CrRuFeGa (space group F-43m) by SCAN → E_form -0.03 eV/atom
Gd2S3-type Y2O3 (space group Pnma) by DFT (r2SCAN) → E_form -3.84 eV/atom [lab value: Y2O3 (Ia-3): formation enthalpy -1906.7 kJ/mol]
NaPb2GaO4 (space group I-42m) by MACE-MPA-0 (machine-learned potential) → E_form -1.48 eV/atom
La2BiTe (space group Cmme) by DFT (r2SCAN) → E_form -1.60 eV/atom
IrNi3Cu4 (space group Cmm2) by r²SCAN+rVV10 → E_form 0.08 eV/atom
K3Rb3H4Br2 (space group C2) by r²SCAN+D4+SOC → E_form -0.86 eV/atom
SnMgO2 (space group P21/m) by DFT (r2SCAN) → E_form -2.01 eV/atom
Zr8SiC3 (space group R-3m) by DFT (r2SCAN) → E_form -0.61 eV/atom
TaAgCu4 (space group F-43m) by DFT (PBEsol) → E_form 0.08 eV/atom
Y4AsSb2Se (space group P2/m) by DFT (PBEsol) → E_form -1.48 eV/atom
CsLiIn4Bi2 (space group P3m1) by optPBE-vdW (remark: doubtful: it includes the strain energy of another functional's geometry) → E_form -0.15 eV/atom
Sc4PtCo2Ga (space group R-3m) by r²SCAN+rVV10 → E_form -0.71 eV/atom
D022 TiAl3 (space group I4/mmm) by PET-OMat-S (machine-learned potential) → E_form -0.39 eV/atom [lab value: formation enthalpy -146.4 kJ/mol, or -0.3793 eV/atom (DO22, 298 K)]
Co4LiGaGe2 (space group P4/mmm) by SCAN (remark: doubtful: it includes the strain energy of another functional's geometry) → E_form -0.18 eV/atom
Ba2IrRhBi2F2 (space group P-4m2) by vdW-DF-cx (remark: doubtful: it includes the strain energy of another functional's geometry) → E_form -1.68 eV/atom
Sc2PdCu (space group P4/mmm) by MS-PBEl → E_form -0.63 eV/atom
C20H13Br2Sb (space group P-1) by r²SCAN+D3(BJ) → E_form 0.02 eV/atom
Sc4RuCu2Zn (space group R-3m) by r²SCAN+rVV10 → E_form -0.42 eV/atom
Hf4FeCu3 (space group Pmmm) by r²SCAN-L (remark: doubtful: it includes the strain energy of another functional's geometry) → E_form -0.13 eV/atom
YSCl (space group Pmmn) by r²SCAN+D3(BJ) → E_form -2.59 eV/atom
V3Fe (space group Pm-3n) by PET-OMat-S (machine-learned potential) → E_form -0.17 eV/atom
LiNCO (space group R-3) by optB86b-vdW (remark: doubtful: it includes the strain energy of another functional's geometry) → E_form -0.32 eV/atom
MgCd2Zn3Te6 (space group Pmm2) by PET-OMat-S (machine-learned potential) → E_form -0.53 eV/atom
Cu2ZnSnSe2Te2 (space group C2) by DFT (PBEsol) → E_form -0.26 eV/atom